Simulation summary

| Formula | Space group | Case | Theory | Remark | Result | measured |
|---|---|---|---|---|---|---|
| Sb4SeTe5 | #44 | (010) surface, 12.3 Å slab | MACE-MPA-0 (machine-learned potential) | doubtful: the cells may differ in a second way, such as a distortion that only some of them made, so their differences needn't come from the stated change | E_surf -0.07 J/m2 | - |
| CsKSiH6 | F-43m | (110) surface, 11.4 Å film | HSE06 | - | slab thickness d between the centres of the outermost atoms 10.72 angstrom; minimum atomic pair distance r_min 1.585 angstrom | - |
| Ga4S2SeTe | #6 | freestanding sheet, layer count 3 | GW (G0W0@r2SCAN) | - | computed smallest direct gap 2.308 eV | - |
| Rh5Ta4 | #139 | - | PET-OMat-S (machine-learned potential) | - | E_form -0.50 eV atom⁻¹ | - |
| ZnSe | R3m | (11-20) surface, 4.0 Å film | r2SCAN | - | valence band maximum below the vacuum level 6.14 eV | ZnSe (F-43m): ionisation energy = 6.82 eV (vacuum-cleaved surface) |
| Cl6LiNa2Rh | #146 | V_{Na} (q = 0) (site 1 of 2), 30 atoms per supercell | PBEsol | - | total spin moment per cell 1 μB; largest local magnetic moment (spin contribution) 0.295 μB | - |
| Nb4Si3V | #15 | v_{Si} (q = 0) (next to 8 Nb and 2 V), 32 atoms per supercell | PBEsol | - | near-Fermi-level density of states (DOS, window half-width ≈ 0.4 eV) 0.675 states/eV per atom | - |
| CdZn4S2Se3 | R3m | (11-20) surface, 4.0 Å film | r2SCAN | - | conduction band minimum below the vacuum level 3.32 eV | - |
| Rh5W | #38 | - | r2SCAN | - | E_form -0.14 eV atom⁻¹ | - |
| FeB-type BTi | - | Se_{B}, substitution level 1/16 | PBEsol | - | substitution energy E_sub 1.09 eV | - |
| AuC2SV4 | #187 | Ti_{V} (site 2 of 2), substitution level 1/16 | PBEsol | - | substitution energy E_sub -0.79 eV | - |
| InAl4As4Sb | R3m | - | r2SCAN+SOC | - | CBM effective mass 0.11 mₑ | - |
| AsBiRb6 | #187 | - | r2SCAN | - | E_form -0.43 eV atom⁻¹ | - |
| Hf2Se8VZr | #10 | Ti_{Hf} (site 1 of 2), substitution level 1/4 | r2SCAN+D3(BJ) | - | near-Fermi-level density of states (DOS, window half-width ≈ 0.4 eV) 0.226 states/eV per atom; spin polarisation in the vicinity of the Fermi level 58.84 %; total spin moment per cell 2.109 μB; largest local magnetic moment (spin contribution) 1.454 μB | - |
| AgPtY | #11 | - | BEEF-vdW | - | computed bandgap 0.00 eV | - |
| BeNaP | #187 | (11-20) surface, 20.1 Å slab | r2SCAN | - | valence band maximum below the vacuum level 4.12 eV | - |